First-principles data

We ran r²SCAN molecular dynamics on a primary S recoil in WS₂ (2H polytype, bonded to 3 W, 150-atom cell at 0 K, at r2SCAN+rVV10's lattice, kicked about 3° off the line of one of its bonds, towards that neighbour, 3° from pointing at a bonded neighbour, 47° from the c axis, on a line that passes 0.1 Å from the W atom 2.4 Å ahead) (remark: not checked against measurements; from the kinematics of one head-on collision with a free atom) and found that its minimum Xe ion energy to give the threshold recoil (for any lasting damage) is 26.0 eV and its minimum electron energy to give the threshold recoil (for any lasting damage) is 200 keV.
When F interstitial in amorphous In-Ga-Zn-O (In:Ga:Zn = 1:4:1) (fluoride site at q = -1, bond lengths F–Ga 1.95 Å, F–In 2.33 and 2.38 Å, Fermi level at the CBM, relative to ½F₂) is calculated with HSE (remark: a learned potential made the glass; not checked against measurements; one site in one model), the formation energy (charge -1) is -3.74 eV.
We ran RPBE//rev-vdW-DF2 on SiH₃N(CH₃)₂ adsorbate on TaSi₂(101̄2), Si-terminated (remark: the same calculation in rev-vdW-DF2 missed its lab check; some starts fell apart, so it may be short-lived) and found that its adsorption energy (negative if bound) is -0.51 eV and its formation energy (against CH4(g), NH3(g), SiH4(g) and H2(g)) is 1.62 eV.
When the gas-phase dissociative electron attachment e⁻ + NHSiMe3 → (CH3)2SiNH⁻ + CH3 (parent molecule: trimethylsilylaminyl radical) is calculated with PBE0-D3(BJ)//ωB97X-D3(BJ) (remark: not checked against measurements), the thermochemical threshold energy at 0 K is 1.73 eV.
When a surface O atom (bonded to Ti, and to Mo of the adsorbate; 0.3 Å above the adsorbate-free surface's top heavy atom) beside reacted MoF6 (split into F5Mo (on O and Ti) and F (on Ti)) on clean (101)-oriented anatase-type TiO₂ surface (coverage = 0.86/nm2) is calculated with r²SCAN on r²SCAN+rVV10 geometries (remark: other products may be lower; less sure, as electrons probably drifted into a level that the hole pulls down), the Bader charge of O (with the core hole, counting its charge) is -0.62 e.
When the band of the O-H stretch of OH bonded to Si (2 modes per cell) at the reacting site before the step O-H* + Hf(MeCp)2Me(OMe) → O-Hf(MeCp)2(OMe)* + CH4 on α-cristobalite SiO2(101) with 4.9 single silanols per nm² (1.6 nm² cell) is calculated with GGA-PBEsol (remark: not checked against measurements; rough, from few k-points), the infrared intensity (per cell, summed over both in-plane directions) is 790 km/mol.
We ran transition-state theory on optB88-vdW//r²SCAN+rVV10 on the reaction [C6H4N3]* + Ru(EtCp)2 → EtCp* + [C6H4N3]Ru(EtCp) (Ru(EtCp)2 = bis(ethylcyclopentadienyl)ruthenium) at a full inhibitor layer of benzotriazole (bound by benzotriazole + NH2* → C6H4N3* + NH3; 3.4 per nm²) on a-Si₃N₄ with 4.3 NH₂/nm² and 4.3 NH/nm² (A = 1.16 nm², P = 10 Pa) (remark: not checked against measurements; from a constrained structure, not a true saddle; its edge-sharing tetrahedra may be unusually reactive; one patch of a glass that a learned potential made; the final products' energy is unknown; the slab has a lower form; with estimated vibrations) and found that its log10 of the net rate per site in s⁻¹, ignoring competing reactions (150 °C) is -90.1, its log10 of the net rate per site in s⁻¹, ignoring competing reactions (250 °C) is -73.2 and its log10 of the net rate per site in s⁻¹, ignoring competing reactions (350 °C) is -61.7.
When the intrinsic-type stacking fault on the (111) plane of BN (space group F4̄3m) (stretched by 3% perpendicular to the plane, with the work term for that constant stress included) is calculated with PBEsol on r²SCAN geometries, the step in an electron's potential energy across the fault (going towards the cation face) is 0.076 eV.